First-principles data

ScTi2N3 (P-3m1)
functional: r2SCAN, for its lowest face
surface energy γ: 1.46 J/m²
WF: 2.48 eV

Zr2AlC MAX phase
functional: r2SCAN, for its lowest face
surface energy γ: 1.72 J/m²
WF: 3.39 eV

Co21B6Sb2 (Fm-3m)
functional: r2SCAN, for its lowest face
surface energy γ: 1.97 J/m²
WF: 4.65 eV

Sc5S2 (C2/c)
functional: r2SCAN, for its lowest face
surface energy γ: 1.11 J/m²
WF: 3.52 eV

La7Bi3N2 (I4/mmm)
functional: r2SCAN+rVV10, for its lowest face
surface energy γ: 0.52 J/m²
WF: 2.60 eV

PdCu7 (Fm-3m)
functional: r2SCAN, for its lowest face
surface energy γ: 1.55 J/m²
WF: 4.81 eV

ScZr2Te4 (C2/m)
functional: r2SCAN+rVV10, for its lowest face
surface energy γ: 0.42 J/m²
WF: 4.24 eV

Ta4Nb4Ru (I4/mmm)
functional: r2SCAN+rVV10, for its lowest face
surface energy γ: 2.79 J/m²
WF: 4.82 eV

Co2RuSn3 (Pmma)
functional: r2SCAN, for its lowest face
surface energy γ: 1.09 J/m²
WF: 4.63 eV

PbSi3 (P-4m2)
functional: r2SCAN+rVV10, for its lowest face
surface energy γ: 0.79 J/m²
WF: 4.62 eV

HfGe2 (Cmcm)
functional: r2SCAN, for its lowest face
surface energy γ: 1.04 J/m²
WF: 4.65 eV

Sr2Ni2GeN (Immm)
functional: r2SCAN+rVV10, for its lowest face
surface energy γ: 0.85 J/m²
WF: 2.53 eV

Fe5Si (P-3m1)
functional: r2SCAN, for its lowest face
surface energy γ: 2.27 J/m²
WF: 4.76 eV

MnP-type PtGe (Pnma)
functional: r2SCAN, for its lowest face
surface energy γ: 0.96 J/m²
WF: 4.80 eV

Ba3Fe2O6 (I4/mmm)
functional: r2SCAN, for its lowest face
surface energy γ: 0.43 J/m²
surface ionization energy: 3.27 eV

Sc2Mg (Cmcm)
functional: r2SCAN+rVV10, for its lowest face
surface energy γ: 1.02 J/m²
WF: 3.81 eV

Zr4CN3 (Cmmm)
functional: r2SCAN, for its lowest face
surface energy γ: 1.62 J/m²
WF: 2.34 eV

InS (I4/mmm)
functional: r2SCAN+rVV10, for its lowest face
surface energy γ: 0.45 J/m²
surface ionization energy: 4.87 eV

Pt4Cu3 (R-3m)
functional: r2SCAN+rVV10, for its lowest face
surface energy γ: 1.46 J/m²
WF: 5.77 eV

Hf3GeO8 (I-42m)
functional: r2SCAN+rVV10, for its lowest face
surface energy γ: 1.64 J/m²

LiMn2Al8 (Cm)
functional: r2SCAN, for its lowest face
surface energy γ: 1.02 J/m²
WF: 3.86 eV

Li2ZnSnTe4 (I-42m)
functional: r2SCAN+rVV10, for its lowest face
surface energy γ: 0.42 J/m²
surface ionization energy: 4.39 eV

FeB-type YPt
functional: r2SCAN, for its lowest face
surface energy γ: 1.15 J/m²
WF: 3.39 eV

Y2O2(O2) (C2/m)
functional: r2SCAN, for its lowest face
surface energy γ: 0.99 J/m²
surface ionization energy: 5.34 eV

Ba4Pd3Cu (Pmm2)
functional: r2SCAN, for its lowest face
surface energy γ: 0.30 J/m²
WF: 2.00 eV

Tb4P3S (I4/mmm)
functional: r2SCAN+rVV10, for its lowest face
surface energy γ: 0.97 J/m²
WF: 3.33 eV

Sc8C3OS4 (R-3m)
functional: r2SCAN+rVV10, for its lowest face
surface energy γ: 1.15 J/m²
WF: 2.94 eV

MgZrBi (P4/nmm)
functional: r2SCAN, for its lowest face
surface energy γ: 0.46 J/m²
WF: 3.81 eV

Fe2Co2Al7 (I4/mmm)
functional: r2SCAN, for its lowest face
surface energy γ: 1.58 J/m²
WF: 2.81 eV

Y5HfN4 (C2/m)
functional: r2SCAN, for its lowest face
surface energy γ: 0.81 J/m²
WF: 2.40 eV

Zr2O (P312)
functional: r2SCAN, for its lowest face
surface energy γ: 1.67 J/m²
WF: 4.19 eV

HoNi2Si3 (I4/mmm)
functional: r2SCAN, for its lowest face
surface energy γ: 1.57 J/m²
WF: 4.22 eV